First-principles data

Compound  Space group  Case  Theory  Remark  Result
Ta2WSe4Te2  P3m1  P substituting for Te (site 1 of 2), 1 in 8  r2SCAN+rVV10  doubtful: the cells may differ in a second way, such as a distortion that only some of them made, so their differences needn't come from the stated change  electronic density of states near the Fermi level (within about 0.4 eV) 0.487 states/eV per atom
NbV₂  P6₃/mmc  -  GGA-PBEsol  -  electronic density of states near the Fermi level (within about 0.4 eV) 1.018 states/eV per atom
UV2O6  P-31m  -  r²SCAN  doubtful  electronic density of states near the Fermi level (within about 0.4 eV) 0.423 states/eV per atom; spin polarisation near the Fermi level 99.98 %
Ti₄NbCN₄  I4/mmm  -  TM  -  electronic density of states near the Fermi level (within about 0.4 eV) 0.415 states/eV per atom
ZrCo4Au  F-43m  Ir substituting for Co, 1 in 16  r²SCAN  -  electronic density of states near the Fermi level (within about 0.4 eV) 0.902 states/eV per atom; spin polarisation near the Fermi level -53.59 %; largest atomic spin magnetic moment 1.813 μ_B
YRhGa  Pnma  V_{Ga} (q = 0), 24-atom host supercell  HSE06  -  electronic density of states near the Fermi level (within about 0.4 eV) 0.486 states/eV per atom
Ir₃Si  I4/mcm  Hf_{Ir} (13-fold site), 1 of 24 replaced  HSE06  -  electronic density of states near the Fermi level (within about 0.4 eV) 0.345 states/eV per atom
TiNb  I4/mmm  V_{Nb} (q = 0) (site 2 of 2), 32-atom host supercell  HSE03  -  electronic density of states near the Fermi level (within about 0.4 eV) 1.277 states/eV per atom
Sr5InGa5  P-6m2  neutral He interstitial, 33-atom cell  HISS  -  electronic density of states near the Fermi level (within about 0.4 eV) 0.419 states/eV per atom
CoNi₂  I4/mmm  -  GGA-PBEsol  -  electronic density of states near the Fermi level (within about 0.4 eV) 1.172 states/eV per atom; spin polarisation near the Fermi level -64.15 %; largest atomic spin magnetic moment 1.666 μ_B
YTaN2  Pnma  Ti substituting for Y, 1 in 8  GGA-PBEsol  -  electronic density of states near the Fermi level (within about 0.4 eV) 0.265 states/eV per atom
infinite-layer CaCuO₂  -  Te_{Ca}, 1 of 8 replaced  r²SCAN  -  electronic density of states near the Fermi level (within about 0.4 eV) 0.159 states/eV per atom
Sc₂Ni₁₂P₇  P6̄  -  r2SCAN-L  -  electronic density of states near the Fermi level (within about 0.4 eV) 0.538 states/eV per atom
Mo3N2  C2/c  neutral Mo interstitial, 30-atom cell  r²SCAN  -  electronic density of states near the Fermi level (within about 0.4 eV) 0.491 states/eV per atom
La₇Bi₂SbN₂  I4/mmm  -  HSE06  -  electronic density of states near the Fermi level (within about 0.4 eV) 0.593 states/eV per atom
Au3Cu13  Amm2  Pt substituting for Au (next to 2 Au and 10 Cu), 1 in 6  LDA  -  electronic density of states near the Fermi level (within about 0.4 eV) 0.279 states/eV per atom
NbWSe3Te  P3m1  neutral Se vacancy (site 2 of 6), 48-atom cell  mTASK  doubtful: the cells may differ in a second way, such as a distortion that only some of them made, so their differences needn't come from the stated change  electronic density of states near the Fermi level (within about 0.4 eV) 0.433 states/eV per atom
TaNb₇AsP₇  P2  V_{Nb} (q = 0) (site 3 of 5), 32-atom host supercell  HSE12s  -  electronic density of states near the Fermi level (within about 0.4 eV) 0.325 states/eV per atom
MnCu₄ZnAl₂  P4/mmm  Hg_{Al} (next to 8 Cu and 4 Mn), 1 of 8 replaced  GGA-PBEsol  -  electronic density of states near the Fermi level (within about 0.4 eV) 0.386 states/eV per atom; spin polarisation near the Fermi level -23.82 %; total spin moment per cell 13.09 μ_B; largest atomic spin magnetic moment 3.286 μ_B
FeCo2Ga  Fm-3m  W substituting for Ga, 1 in 8  optPBE-vdW  -  electronic density of states near the Fermi level (within about 0.4 eV) 0.772 states/eV per atom; spin polarisation near the Fermi level -46.54 %; total spin moment per cell 41.56 μ_B; largest atomic spin magnetic moment 2.788 μ_B
Cu₂C₃S₃  P1̄  -  GGA-PBEsol  -  electronic density of states near the Fermi level (within about 0.4 eV) 0.217 states/eV per atom
TiNb₂Sn  P4₂/mmc  V_{Sn} (q = 0), 32-atom host supercell  MS1  doubtful: the average over energy may be far from the value at the Fermi level itself, and can even change the other way  electronic density of states near the Fermi level (within about 0.4 eV) 1.215 states/eV per atom
HfNb₃V₂N₆  P3m1  -  HSE06  -  electronic density of states near the Fermi level (within about 0.4 eV) 0.197 states/eV per atom
PtPd₉Sn₂  P4/mmm  Pb_{Sn}, 1 of 8 replaced  HSE06  -  electronic density of states near the Fermi level (within about 0.4 eV) 0.538 states/eV per atom